F/a-HfO2 at 6.7 F atoms nm⁻², surface Hf atom (bonded to 4 O and 2 F, and to F of the adsorbate; 3.4 Å below the adsorbate-free surface's top heavy atom) beside intact adsorbed WF6, at a coverage of 0.84/nm²
functional: HSE06 ΔSCF on r²SCAN+rVV10 geometries
remark: its lab check passed, but had no case like this; one small patch, and a learned potential made the glass; the surface is metastable, as it has a lower form; its calibration, in a metal, may not carry over; a bond of the surface opens; less sure for a transition metal in a compound
Hf 4f7/2 BE (vs. E_vac of the adsorbate-free surface, one-point calibration to experiment): 22.83 eV